Relaxed structures from a DFT study of SiH3Cl adsorbed on Si-terminated NbSi2(10-12) precovered with 13.7 Si per nm²

They can include metastable forms and reference structures, such as a clean host or a free molecule. Learned potentials proposed many of the starting structures, and made any amorphous part.

A slab (ClH3Nb27Si82), relaxed in rev-vdW-DF2 with the first 45 atoms held:
113
Lattice="14.3393 0 0 -4.658 10.7008 0 0 0 27.5" pbc="T T F"
Si 10.837 1.617 6
Si 6.56 2.243 6.037
Si -0.275 5.184 6
Si 9.787 5.81 6.037
Si 2.952 8.751 6
Si -1.325 9.377 6.037
Si 13.782 0.504 6.487
Si 2.67 4.071 6.487
Si 5.897 7.638 6.487
Nb 8.364 0.541 6.881
Si 4.105 1.081 6.863
Nb 11.592 4.108 6.881
Si 7.332 4.648 6.863
Nb 0.479 7.674 6.881
Si 10.559 8.215 6.863
Nb 0.284 2.986 7.313
Nb 3.511 6.553 7.313
Nb 6.738 10.12 7.313
Nb 1.702 0.082 7.744
Nb 4.929 3.648 7.744
Nb 8.156 7.215 7.744
Si 9.119 3.031 7.763
Si -1.993 6.598 7.763
Si 1.234 10.165 7.763
Si 12.238 1.901 8.138
Si 1.126 5.468 8.138
Si 4.353 9.035 8.138
Si 6.803 2.023 8.588
Si 2.526 2.649 8.626
Si 10.03 5.59 8.588
Si 5.753 6.216 8.626
Si -1.082 9.157 8.588
Si 8.981 9.783 8.626
Si 9.748 0.911 9.076
Si -1.364 4.478 9.076
Si 1.863 8.045 9.076
Nb 4.331 0.947 9.47
Si 0.071 1.487 9.451
Nb 7.558 4.514 9.47
Si 3.298 5.054 9.451
Nb 10.785 8.081 9.47
Si 6.525 8.621 9.451
Nb 10.589 3.393 9.901
Nb -0.523 6.96 9.901
Nb 2.704 10.526 9.901
Nb 11.998 0.483 10.325
Si 5.084 3.427 10.309
Nb 0.889 4.068 10.346
Si 8.327 7.01 10.326
Nb 4.113 7.636 10.323
Si -2.805 10.552 10.319
Si 8.212 2.277 10.702
Si 11.464 5.84 10.704
Si 0.314 9.426 10.701
Si 5.941 5.976 11.136
Si 2.79 2.442 11.173
Si 12.856 3.059 11.155
Si 1.727 6.638 11.162
Si 9.243 9.551 11.169
Si 4.932 10.171 11.187
Si 9.009 4.882 11.603
Si 5.753 1.34 11.672
Si -2.137 8.413 11.658
Nb 0.313 1.327 12.12
Si 10.409 1.905 12.112
Nb 3.542 4.958 12.067
Si -0.748 5.5 12.117
Si 2.488 9.039 12.105
Nb 6.748 8.489 12.155
Nb 3.335 0.24 12.421
Nb 6.584 3.795 12.407
Nb 9.774 7.343 12.506
Si 12.22 0.191 12.902
Si 1.229 3.777 12.88
Nb 11.204 4.435 12.933
Si 4.223 7.481 12.922
Nb 0.086 8.034 12.922
Nb 7.997 0.863 12.965
Si 7.474 6.153 13.07
Si 4.283 2.687 13.258
Si -3.559 9.687 13.359
Si 8.852 3.313 13.55
Si 12.779 2.501 13.566
Si 1.001 10.434 13.564
Si 1.715 6.027 13.674
Si -2.217 6.793 13.75
Si 5.339 10.125 13.823
Si 1.579 1.937 14.449
Si 8.484 8.694 14.376
Si 4.364 5.617 14.525
Si 6.032 7.653 14.617
Si -1.535 9.758 14.743
Si 13.974 0.354 14.773
Si 6.806 4.804 14.953
Si 8.917 6.264 15.072
Si 3.795 1.339 15.213
Si 1.456 7.867 15.205
Si 3.259 9.518 15.24
Si 0.793 4.186 15.279
Si -1.719 4.027 15.379
Si 6.689 0.787 15.54
Si 8.803 1.914 15.499
Si 10.08 4.178 15.52
Si -0.988 7.668 15.637
Si 10.787 0.634 15.795
Si 2.462 5.819 16.133
Si 12.827 1.745 16.387
Si 5.312 9.146 16.383
Cl 10.239 9.33 17.766
H 10.65 6.474 18.14
H 8.304 7.191 18.159
Si 9.688 7.51 18.604
H 9.743 7.661 20.082

A slab (ClH3Nb27Si82), relaxed in rev-vdW-DF2 with the first 45 atoms held:
113
Lattice="14.3393 0 0 -4.658 10.7008 0 0 0 27.5" pbc="T T F"
Si 10.837 1.617 6
Si 6.56 2.243 6.037
Si -0.275 5.184 6
Si 9.787 5.81 6.037
Si 2.952 8.751 6
Si -1.325 9.377 6.037
Si 13.782 0.504 6.487
Si 2.67 4.071 6.487
Si 5.897 7.638 6.487
Nb 8.364 0.541 6.881
Si 4.105 1.081 6.863
Nb 11.592 4.108 6.881
Si 7.332 4.648 6.863
Nb 0.479 7.674 6.881
Si 10.559 8.215 6.863
Nb 0.284 2.986 7.313
Nb 3.511 6.553 7.313
Nb 6.738 10.12 7.313
Nb 1.702 0.082 7.744
Nb 4.929 3.648 7.744
Nb 8.156 7.215 7.744
Si 9.119 3.031 7.763
Si -1.993 6.598 7.763
Si 1.234 10.165 7.763
Si 12.238 1.901 8.138
Si 1.126 5.468 8.138
Si 4.353 9.035 8.138
Si 6.803 2.023 8.588
Si 2.526 2.649 8.626
Si 10.03 5.59 8.588
Si 5.753 6.216 8.626
Si -1.082 9.157 8.588
Si 8.981 9.783 8.626
Si 9.748 0.911 9.076
Si -1.364 4.478 9.076
Si 1.863 8.045 9.076
Nb 4.331 0.947 9.47
Si 0.071 1.487 9.451
Nb 7.558 4.514 9.47
Si 3.298 5.054 9.451
Nb 10.785 8.081 9.47
Si 6.525 8.621 9.451
Nb 10.589 3.393 9.901
Nb -0.523 6.96 9.901
Nb 2.704 10.526 9.901
Nb 11.998 0.482 10.325
Si 5.083 3.427 10.308
Nb 0.889 4.068 10.346
Si 8.328 7.011 10.328
Nb 4.113 7.635 10.322
Si -2.807 10.551 10.318
Si 8.213 2.276 10.7
Si 11.465 5.84 10.703
Si 0.313 9.426 10.701
Si 5.942 5.976 11.139
Si 2.789 2.442 11.171
Si 12.856 3.058 11.155
Si 1.727 6.638 11.162
Si 9.242 9.549 11.171
Si 4.931 10.17 11.188
Si 9.01 4.886 11.605
Si 5.752 1.339 11.671
Si -2.138 8.412 11.658
Nb 0.311 1.326 12.119
Si 10.411 1.903 12.111
Nb 3.541 4.958 12.067
Si -0.748 5.501 12.117
Si 2.489 9.039 12.105
Nb 6.747 8.488 12.156
Nb 3.334 0.24 12.421
Nb 6.585 3.793 12.404
Nb 9.772 7.343 12.51
Si 12.219 0.19 12.9
Si 1.229 3.775 12.881
Nb 11.208 4.432 12.927
Si 4.216 7.476 12.92
Nb 0.083 8.034 12.921
Nb 7.995 0.863 12.965
Si 7.474 6.151 13.08
Si 4.283 2.69 13.252
Si -3.559 9.687 13.36
Si 8.855 3.312 13.542
Si 12.78 2.499 13.569
Si 1.001 10.433 13.562
Si 1.71 6.026 13.673
Si -2.219 6.792 13.75
Si 5.336 10.126 13.823
Si 1.575 1.931 14.448
Si 8.478 8.688 14.372
Si 4.364 5.616 14.531
Si 6.012 7.662 14.615
Si -1.531 9.757 14.736
Si 13.972 0.348 14.779
Si 6.777 4.777 14.941
Si 8.825 6.271 15.146
Si 3.8 1.339 15.203
Si 1.456 7.869 15.204
Si 3.252 9.528 15.247
Si 0.788 4.183 15.279
Si -1.731 4.03 15.379
Si 6.688 0.801 15.536
Si 8.803 1.93 15.504
Si 10.063 4.199 15.505
Si -0.987 7.666 15.635
Si 10.777 0.635 15.795
Si 2.456 5.82 16.131
Si 12.815 1.747 16.38
Si 5.304 9.149 16.39
H 1.534 1.07 17.744
Cl 10.082 9.093 17.688
H -1.575 9.973 18.368
Si -2.959 10.501 18.501
H -3.328 10.681 19.93

A slab (ClH3Nb27Si82), relaxed in rev-vdW-DF2 with the first 45 atoms held:
113
Lattice="14.3393 0 0 -4.658 10.7008 0 0 0 27.5" pbc="T T F"
Si 10.837 1.617 6
Si 6.56 2.243 6.037
Si -0.275 5.184 6
Si 9.787 5.81 6.037
Si 2.952 8.751 6
Si -1.325 9.377 6.037
Si 13.782 0.504 6.487
Si 2.67 4.071 6.487
Si 5.897 7.638 6.487
Nb 8.364 0.541 6.881
Si 4.105 1.081 6.863
Nb 11.592 4.108 6.881
Si 7.332 4.648 6.863
Nb 0.479 7.674 6.881
Si 10.559 8.215 6.863
Nb 0.284 2.986 7.313
Nb 3.511 6.553 7.313
Nb 6.738 10.12 7.313
Nb 1.702 0.082 7.744
Nb 4.929 3.648 7.744
Nb 8.156 7.215 7.744
Si 9.119 3.031 7.763
Si -1.993 6.598 7.763
Si 1.234 10.165 7.763
Si 12.238 1.901 8.138
Si 1.126 5.468 8.138
Si 4.353 9.035 8.138
Si 6.803 2.023 8.588
Si 2.526 2.649 8.626
Si 10.03 5.59 8.588
Si 5.753 6.216 8.626
Si -1.082 9.157 8.588
Si 8.981 9.783 8.626
Si 9.748 0.911 9.076
Si -1.364 4.478 9.076
Si 1.863 8.045 9.076
Nb 4.331 0.947 9.47
Si 0.071 1.487 9.451
Nb 7.558 4.514 9.47
Si 3.298 5.054 9.451
Nb 10.785 8.081 9.47
Si 6.525 8.621 9.451
Nb 10.589 3.393 9.901
Nb -0.523 6.96 9.901
Nb 2.704 10.526 9.901
Nb 11.998 0.482 10.325
Si 5.083 3.427 10.308
Nb 0.889 4.067 10.346
Si 8.328 7.011 10.328
Nb 4.113 7.635 10.322
Si -2.807 10.551 10.319
Si 8.213 2.277 10.701
Si 11.465 5.84 10.704
Si 0.313 9.426 10.7
Si 5.942 5.976 11.137
Si 2.79 2.442 11.172
Si 12.856 3.058 11.154
Si 1.728 6.637 11.161
Si 9.243 9.549 11.171
Si 4.932 10.17 11.187
Si 9.01 4.884 11.605
Si 5.752 1.34 11.671
Si -2.138 8.412 11.658
Nb 0.312 1.326 12.119
Si 10.411 1.904 12.112
Nb 3.542 4.957 12.066
Si -0.747 5.5 12.116
Si 2.489 9.038 12.104
Nb 6.748 8.489 12.158
Nb 3.334 0.24 12.42
Nb 6.584 3.793 12.405
Nb 9.773 7.343 12.512
Si 12.222 0.191 12.903
Si 1.23 3.775 12.88
Nb 11.206 4.433 12.931
Si 4.219 7.478 12.92
Nb 0.084 8.034 12.918
Nb 7.995 0.864 12.964
Si 7.472 6.151 13.074
Si 4.282 2.688 13.255
Si -3.558 9.686 13.364
Si 8.853 3.314 13.546
Si 12.78 2.501 13.565
Si 0.999 10.434 13.56
Si 1.712 6.025 13.671
Si -2.217 6.793 13.749
Si 5.338 10.13 13.821
Si 8.48 8.687 14.381
Si 1.574 1.935 14.452
Si 4.363 5.617 14.528
Si 6.018 7.66 14.616
Si -1.527 9.756 14.739
Si 13.975 0.349 14.782
Si 6.788 4.788 14.945
Si 8.862 6.265 15.111
Si 3.795 1.34 15.211
Si 1.458 7.868 15.2
Si 3.248 9.529 15.23
Si 0.792 4.187 15.279
Si -1.722 4.024 15.383
Si 6.684 0.799 15.534
Si 8.798 1.928 15.504
Si 10.073 4.192 15.514
Si -0.979 7.663 15.63
Si 10.774 0.638 15.795
Si 2.46 5.822 16.132
Si 12.817 1.741 16.387
Si 5.29 9.152 16.38
Cl 10.423 8.907 17.623
H 7.896 7.517 17.955
H 7.884 9.872 18.643
Si 8.646 8.595 18.655
H 8.991 8.188 20.042

A slab (ClH3Nb27Si82), relaxed in rev-vdW-DF2 with the first 45 atoms held:
113
Lattice="14.3393 0 0 -4.658 10.7008 0 0 0 27.5" pbc="T T F"
Si 10.837 1.617 6
Si 6.56 2.243 6.037
Si -0.275 5.184 6
Si 9.787 5.81 6.037
Si 2.952 8.751 6
Si -1.325 9.377 6.037
Si 13.782 0.504 6.487
Si 2.67 4.071 6.487
Si 5.897 7.638 6.487
Nb 8.364 0.541 6.881
Si 4.105 1.081 6.863
Nb 11.592 4.108 6.881
Si 7.332 4.648 6.863
Nb 0.479 7.674 6.881
Si 10.559 8.215 6.863
Nb 0.284 2.986 7.313
Nb 3.511 6.553 7.313
Nb 6.738 10.12 7.313
Nb 1.702 0.082 7.744
Nb 4.929 3.648 7.744
Nb 8.156 7.215 7.744
Si 9.119 3.031 7.763
Si -1.993 6.598 7.763
Si 1.234 10.165 7.763
Si 12.238 1.901 8.138
Si 1.126 5.468 8.138
Si 4.353 9.035 8.138
Si 6.803 2.023 8.588
Si 2.526 2.649 8.626
Si 10.03 5.59 8.588
Si 5.753 6.216 8.626
Si -1.082 9.157 8.588
Si 8.981 9.783 8.626
Si 9.748 0.911 9.076
Si -1.364 4.478 9.076
Si 1.863 8.045 9.076
Nb 4.331 0.947 9.47
Si 0.071 1.487 9.451
Nb 7.558 4.514 9.47
Si 3.298 5.054 9.451
Nb 10.785 8.081 9.47
Si 6.525 8.621 9.451
Nb 10.589 3.393 9.901
Nb -0.523 6.96 9.901
Nb 2.704 10.526 9.901
Nb 11.998 0.482 10.327
Si 5.082 3.427 10.307
Nb 0.889 4.068 10.346
Si 8.329 7.012 10.329
Nb 4.114 7.634 10.32
Si -2.808 10.551 10.319
Si 8.213 2.276 10.699
Si 11.465 5.841 10.703
Si 0.313 9.426 10.701
Si 5.942 5.976 11.139
Si 2.789 2.442 11.172
Si 12.857 3.058 11.156
Si 1.727 6.638 11.162
Si 9.244 9.548 11.173
Si 4.93 10.169 11.187
Si 9.009 4.888 11.606
Si 5.751 1.339 11.67
Si -2.139 8.413 11.659
Nb 0.312 1.326 12.121
Si 10.41 1.903 12.11
Nb 3.541 4.957 12.066
Si -0.748 5.502 12.116
Si 2.49 9.038 12.104
Nb 6.744 8.486 12.154
Nb 3.335 0.24 12.419
Nb 6.584 3.791 12.401
Nb 9.771 7.345 12.514
Si 12.218 0.187 12.906
Si 1.229 3.775 12.881
Nb 11.208 4.432 12.925
Si 4.213 7.473 12.918
Nb 0.084 8.034 12.919
Nb 7.995 0.863 12.963
Si 7.472 6.149 13.082
Si 4.282 2.689 13.253
Si -3.553 9.686 13.368
Si 8.855 3.311 13.537
Si 12.776 2.5 13.572
Si 1.002 10.433 13.56
Si 1.71 6.025 13.672
Si -2.217 6.794 13.751
Si 5.328 10.117 13.819
Si 8.469 8.691 14.368
Si 1.58 1.942 14.455
Si 4.363 5.614 14.533
Si 6.005 7.666 14.614
Si -1.521 9.765 14.743
Si 13.979 0.363 14.773
Si 6.766 4.761 14.934
Si 3.804 1.347 15.212
Si 8.789 6.267 15.165
Si 1.462 7.871 15.201
Si 0.785 4.19 15.281
Si 3.247 9.54 15.256
Si -1.736 4.043 15.375
Si 6.684 0.813 15.534
Si 8.802 1.935 15.502
Si 10.054 4.203 15.5
Si -0.976 7.67 15.631
Si 10.778 0.643 15.78
Si 2.456 5.821 16.131
Si 12.813 1.759 16.373
Si 5.305 9.159 16.387
H 10.507 8.122 16.904
H 8.662 9.45 17.822
Si 10.047 8.95 18.053
Cl -3.028 10.587 18.197
H 10.129 8.178 19.322
